Formula & System & Theory & Remark & Result \\
\hline
dissociation step *CCHCCHCHCC → *CHCCHCHCC + *C on the (10$\bar{1}$1) facet of Ru & - & harmonic transition-state theory on rev-vdW-DF2 & this method missed its lab check on barriers & log₁₀ of the forward rate constant k$_{f}$ (s⁻¹) at 200 °C 3.9; log₁₀ of the forward rate constant k$_{f}$ (s⁻¹) at 300 °C 5.6; log₁₀ of the forward rate constant k$_{f}$ (s⁻¹) at 400 °C 6.8; log10 of the reverse rate coefficient in s⁻¹ per surface site at 300 °C, for unit coverages of the reacting species -0.9 \\
reaction IrCp(CO)2* + O* → Ir(CO)2* + cyclo[CH(O)CHCHCHCH]* on Ir(211) & - & harmonic transition-state theory on rev-vdW-DF2 & this method missed its lab check on barriers; a pose with a barely broken bond is lower; a much lower path may exist; only an estimate, as no saddle converged & log10 of the site-normalized forward rate constant in s⁻¹ at unit coverages, 200 °C -13.6; log10 of the site-normalized forward rate constant in s⁻¹ at unit coverages, 300 °C -9.0; log10 of the site-normalized forward rate constant in s⁻¹ at unit coverages, 400 °C -5.7 \\
O–Si bond cleavage in adsorbed SiO on W(110), leaving O* and Si* & - & harmonic transition-state theory on rev-vdW-DF2 & this method missed its lab check on barriers & log₁₀ of the forward rate constant k$_{f}$ (s⁻¹) at 200 °C 12.0; log₁₀ of the forward rate constant k$_{f}$ (s⁻¹) at 300 °C 12.1; log₁₀ of the forward rate constant k$_{f}$ (s⁻¹) at 400 °C 12.3; log10 of the reverse rate coefficient in s⁻¹ per surface site at 300 °C, for unit coverages of the reacting species 3.2; base-10 logarithm of the reactive sticking coefficient at 300 °C 0.0 \\
the reaction H2* + F* → HF* + H* on Mo(110) precovered with 10.7 F per nm² & 1.12 nm² cell & harmonic transition-state theory on optB88-vdW//rev-vdW-DF2 & the same calculation in rev-vdW-DF2 missed its lab check on clean surfaces' barriers; an adsorbed state may be short-lived; the layer rearranges into a higher form than its reference, and a lower one may exist; the layer has a lower arrangement that the search missed & log10 of the site-normalized forward rate constant in s⁻¹ at unit coverages, 200 °C 2.2; log10 of the site-normalized forward rate constant in s⁻¹ at unit coverages, 300 °C 4.1; log10 of the site-normalized forward rate constant in s⁻¹ at unit coverages, 400 °C 5.4 \\
decomposition of adsorbed Ti(CH3C(CH2)CH3)I3 to adsorbed TiI3 and CH3C(CH2)CH3 on the aluminum-terminated (110) surface of γ-TiAl & - & harmonic transition-state theory on r2SCAN+rVV10//rev-vdW-DF2 & the same calculation in rev-vdW-DF2 missed its lab check on barriers; the energy of spin polarization is rev-vdW-DF2's; only an estimate, as no saddle converged; the slab's lower magnetic state isn't used & log₁₀ of the forward rate constant k$_{f}$ (s⁻¹) at 200 °C 10.9; log₁₀ of the forward rate constant k$_{f}$ (s⁻¹) at 300 °C 11.5; log₁₀ of the forward rate constant k$_{f}$ (s⁻¹) at 400 °C 12.0; log10 of the reverse rate coefficient in s⁻¹ per surface site at 300 °C, for unit coverages of the reacting species 6.8 \\
*SiH$_{2}$Cl → *SiHCl + *H on NbSi$_{2}$(10$\bar{1}$2) (Si-terminated) & - & harmonic transition-state theory on r2SCAN+rVV10//rev-vdW-DF2 & the same calculation in rev-vdW-DF2 missed its lab check on barriers & log₁₀ of the forward rate constant k$_{f}$ (s⁻¹) at 200 °C 12.1; log₁₀ of the forward rate constant k$_{f}$ (s⁻¹) at 300 °C 12.3; log₁₀ of the forward rate constant k$_{f}$ (s⁻¹) at 400 °C 12.5; log10 of the reverse rate coefficient in s⁻¹ per surface site at 300 °C, for unit coverages of the reacting species 8.2 \\
bond scission in HfCl$_{2}$* yielding HfCl* + Cl* on Si-terminated HfSi(210) (axes chosen so that b < c < a) & - & harmonic transition-state theory on r2SCAN+rVV10//rev-vdW-DF2 & the same calculation in rev-vdW-DF2 missed its lab check on barriers & log₁₀ of the forward rate constant k$_{f}$ (s⁻¹) at 200 °C -2.7; log₁₀ of the forward rate constant k$_{f}$ (s⁻¹) at 300 °C 0.1; log₁₀ of the forward rate constant k$_{f}$ (s⁻¹) at 400 °C 2.1; log10 of the reverse rate coefficient in s⁻¹ per surface site at 300 °C, for unit coverages of the reacting species 10.3 \\
elementary step NHNH* + * → NHN* + H* on Rh(211) & - & harmonic transition-state theory on rev-vdW-DF2 & this method missed its lab check on barriers & log₁₀ of the forward rate constant k$_{f}$ (s⁻¹) at 200 °C 4.7; log₁₀ of the forward rate constant k$_{f}$ (s⁻¹) at 300 °C 6.3; log₁₀ of the forward rate constant k$_{f}$ (s⁻¹) at 400 °C 7.4; log10 of the reverse rate coefficient in s⁻¹ per surface site at 300 °C, for unit coverages of the reacting species 2.2; base-10 logarithm of the reactive sticking coefficient at 300 °C 0.0 \\